Al₃Co₃Ti₂ (P4̄m2), +0.75% biaxial strain in the (001) plane by PET-OMat-S (machine-learned potential) → total energy per atom referenced to zero strain 0.827 meV/atom, average in-plane stress (tensile positive) 1.298 GPa
B2 GaCo, -3.6% uniaxial strain along [110], other dimensions held by PET-OMAD-S (machine-learned potential) → total energy per atom referenced to zero strain 15.21 meV/atom, uniaxial stress σ (positive in tension) -12.42 GPa
cubic perovskite strontium titanium trioxide, +1.2% uniaxial strain along [110] by MACE-MPA-0 (machine-learned potential) → total energy per atom referenced to zero strain 1.460 meV/atom, uniaxial stress σ (positive in tension) 3.167 GPa
Cd₂SeTe (Cm), -1% biaxial strain in the (001) plane by bond-order (force field) → total energy per atom referenced to zero strain 1.182 meV/atom, average in-plane stress (tensile positive) -0.688 GPa
Ti₂HfBa₃O₉ (Cm), -2.25% biaxial strain in the (001) plane, other dimensions held by PBEsol → total energy per atom referenced to zero strain 18.27 meV/atom, average in-plane stress (tensile positive) -10.33 GPa
Mg₂GeSiN₄ (Pc), +4.5% shear strain between [100] and [010] by MACE-MPA-0 (machine-learned potential) → total energy per atom referenced to zero strain 5.601 meV/atom, shear component of the stress tensor 3.448 GPa
nevskite (BiSe) (P-3m1), -1% biaxial strain in the (0001) plane by GFN1-xTB (tight binding) → total energy per atom referenced to zero strain 1.262 meV/atom, average in-plane stress (tensile positive) -0.744 GPa
ScGaO3 (Cm), -1.6% biaxial strain in the (010) plane by PBE → total energy per atom referenced to zero strain 5.846 meV/atom, average in-plane stress (tensile positive) -5.106 GPa
Ni₂CoMn (Pmm2), -1.5% biaxial strain in the (001) plane by MEAM (force field) → total energy per atom referenced to zero strain 3.682 meV/atom, average in-plane stress (tensile positive) -3.563 GPa
La2CdMoO6 (R-3), -3% biaxial strain in the (0001) plane, other dimensions held by PBEsol (remark: doubtful) → total energy per atom referenced to zero strain 32.29 meV/atom
Li7SbO6 (R3), +1.2% shear strain between [1-100] and [11-20] by RPBE → total energy per atom referenced to zero strain 0.214 meV/atom, shear component of the stress tensor 0.547 GPa
α-MnTe (P63/mmc), -4.5% uniaxial strain along [0001], other dimensions held by PET-OMat-S (machine-learned potential) (remark: doubtful: it relaxed to a cell whose proportions differ from the given one's by over 8%) → total energy per atom referenced to zero strain 12.05 meV/atom, uniaxial stress σ (positive in tension) -3.627 GPa
Sn₅Si₇ (P3m1), -1.6% biaxial strain in the (10-10) plane by PBE → total energy per atom referenced to zero strain 4.094 meV/atom, average in-plane stress (tensile positive) -1.851 GPa
Au₂In₂O₃S₃ (C2), +2% biaxial strain in the (100) plane by PBEsol → total energy per atom referenced to zero strain 3.002 meV/atom, average in-plane stress (tensile positive) 1.504 GPa
AlGa₃P₄ (R3m), +4.5% shear strain between [1-100] and [11-20] by PET-OMat-S (machine-learned potential) → total energy per atom referenced to zero strain 6.819 meV/atom, shear component of the stress tensor 2.337 GPa
Ta₃SbO₁₀ (Pm), +2.25% uniaxial strain along [010] by PBE → total energy per atom referenced to zero strain 12.82 meV/atom, uniaxial stress σ (positive in tension) 13.11 GPa
ZnHfF6 (Fm-3m), -3.6% biaxial strain in the (110) plane by PBEsol → total energy per atom referenced to zero strain 18.80 meV/atom, average in-plane stress (tensile positive) -5.563 GPa
Ca2SiO4 (P21/c), -4.5% uniaxial strain along [100] by MACE-MPA-0+D3(BJ) (machine-learned potential) → total energy per atom referenced to zero strain 9.670 meV/atom, uniaxial stress σ (positive in tension) -4.870 GPa
HgCd₃Te₄ (P4̄3m), -1% biaxial strain in the (001) plane by PET-OMat-S+D3(BJ) (machine-learned potential) → total energy per atom referenced to zero strain 0.569 meV/atom, average in-plane stress (tensile positive) -0.284 GPa
germanium(II) selenide (GeSe), atomically thin sheet, +3% uniaxial strain along a shortest lattice vector, other dimensions held by PBEsol → total energy per atom referenced to zero strain 5.799 meV/atom, σ2D (uniaxial, tensile positive) 1.629 N/m
HfPtSe4 (P2/m), -2.4% biaxial strain in the (100) plane by SevenNet-0+D3(BJ) (machine-learned potential) → total energy per atom referenced to zero strain 6.174 meV/atom, average in-plane stress (tensile positive) -1.821 GPa
TiHfPb₂O₆ (I4/m), -1.5% biaxial strain in the (001) plane by PBE → total energy per atom referenced to zero strain 5.421 meV/atom, average in-plane stress (tensile positive) -4.226 GPa
Ti₃NbO₈ (C2/m), -1.2% biaxial strain in the (100) plane by r2SCAN → total energy per atom referenced to zero strain 3.148 meV/atom, average in-plane stress (tensile positive) -3.694 GPa
Si₅Ge₃ (P4̄3m), +2.4% biaxial strain in the (111) plane by Tersoff (force field) → total energy per atom referenced to zero strain 14.75 meV/atom, average in-plane stress (tensile positive) 4.534 GPa
CoCdSb2S2 (Pm), -2% biaxial strain in the (001) plane by PET-OMat-S (machine-learned potential) → total energy per atom referenced to zero strain 7.057 meV/atom, average in-plane stress (tensile positive) -2.651 GPa
2H-tungsten(IV) selenide, -3.6% biaxial strain in the (0001) plane by r2SCAN+D3(BJ)-ATM → total energy per atom referenced to zero strain 43.24 meV/atom, average in-plane stress (tensile positive) -9.813 GPa
PbPdO2 (Imma), +1.5% uniaxial strain along [001] by PBE → total energy per atom referenced to zero strain 0.360 meV/atom, uniaxial stress σ (positive in tension) 0.579 GPa
famatinite-type Cu₃AsSe₄, +1.5% biaxial strain in the (100) plane, other dimensions held by PET-OMAD-S (machine-learned potential) → total energy per atom referenced to zero strain 4.149 meV/atom, average in-plane stress (tensile positive) 2.051 GPa
Sr10Ge3Si3 (F222), +3% biaxial strain in the (100) plane by PET-OMAD-S (machine-learned potential) → total energy per atom referenced to zero strain 12.32 meV/atom, average in-plane stress (tensile positive) 1.999 GPa
SnGeS₄, atomically thin sheet, +2% uniaxial strain in its plane, at right angles to a shortest lattice vector by PBE → total energy per atom referenced to zero strain 3.055 meV/atom, σ2D (uniaxial, tensile positive) 1.390 N/m
monocalcium ferrite (CaFe₂O₄) (Cmcm), +2% uniaxial strain along [001], other dimensions held by PBEsol (remark: doubtful) → total energy per atom referenced to zero strain 1.965 meV/atom
H₃TeCCl₃ (P2₁/c), -1% uniaxial strain along [010] by rev-vdW-DF2 → total energy per atom referenced to zero strain 0.102 meV/atom, uniaxial stress σ (positive in tension) -0.088 GPa